Calculated properties

crystal & symmetry & case & method & S (AMSET, n$_{e}$ = 10¹⁹ cm⁻³, T = 900 K) [uV/K] & (S²σ)_max (n-type, T = 900 K, AMSET) [μW/(cm K²)] & AMSET power factor at 900 K and optimal electron doping along the most favourable axis [μW/(cm K²)] & AMSET peak σS² along the most favourable axis divided by σS² along the least favourable axis at equal n-type doping and 900 K & peak n-type ZT at 900 K with an assumed lattice thermal conductivity \\
\hline
orthorhombic ZnIn$_{2}$GeN$_{4}$ & Pmn2$_{1}$, no. 31 & temperature: 900, bands: hse06, carriers: electrons, doping: 19 & AMSET without the carriers' screening of phonons (r2SCAN's bands fitted to HSE06's, with spin-orbit coupling) & -195 & 5.1 & 5.3 & 1.0 & 0.35 \\